ZrPdGa (space group P63/mmc); r²SCAN; average volume per atom: 17.1 Å3/atom
Ag1 Au4 Sn1 (space group No. 12); r²SCAN; average volume per atom: 18.4 Å3/atom
Cr1 Ni12 Si3 (space group No. 123); r²SCAN; average volume per atom: 10.5 Å3/atom
CaAu2Zn (space group R-3m); r²SCAN; average volume per atom: 21.2 Å3/atom